A (110) slab of ReGaSi (P4/nmm, No. 129) (film thickness 4.5 Å) was studied in r²SCAN, where its average nearest-neighbor distance ⟨d_NN⟩ equals 2.508 Å, its extent of the slab's atomic coordinates along the surface normal equals 2.429 Å and its minimum atomic pair distance r_min equals 2.447 Å.
Within r²SCAN, a (110) slab of W4Mo3 (C2/m, No. 12) (film thickness 8.6 Å) is found to have an average nearest-neighbor distance ⟨d_NN⟩ of 2.614 Å, an extent of the slab's atomic coordinates along the surface normal of 7.649 Å and a minimum atomic pair distance r_min of 2.503 Å.
Within PBEsol, a (100) slab of RbK2NbO4 (I-42m, No. 121) (film thickness 5.9 Å) is found to have an average nearest-neighbor distance ⟨d_NN⟩ of 2.144 Å, an extent of the slab's atomic coordinates along the surface normal of 4.746 Å and a minimum atomic pair distance r_min of 1.850 Å.
A (010) slab of Tl2PdClBr3 (Amm2, No. 38) (film thickness 20.2 Å) was studied in HSE06, where its average nearest-neighbor distance ⟨d_NN⟩ equals 2.651 Å, its extent of the slab's atomic coordinates along the surface normal equals 20.55 Å and its minimum atomic pair distance r_min equals 2.315 Å.